| formula | case | functional | remark | net growth per cycle (GPC) of Nb at 200 °C [atoms/nm²] | net growth per cycle (GPC) of Si at 200 °C [atoms/nm²] |
|---|---|---|---|---|---|
| thermal ALD of NbSi2 on Si-terminated NbSi2(10-12) from Nb(CH3O)5, then Si2H6 | doses: 10 Pa for 2 s then 100 Pa for 10 s, with 5 s purges | a mean-field microkinetic model on rev-vdW-DF2 (worse than guessing on published processes) | this model missed its lab check; growth from the precursor alone may be false; the model has no sink for the precursor's carbon, so any that stays limits growth; saturation is unsure, as dense layers rebuild the surface; no growth of NbSi2, with solid C favoured; that may be false, as this functional puts deposition too far uphill | 0.00 | 0.00 |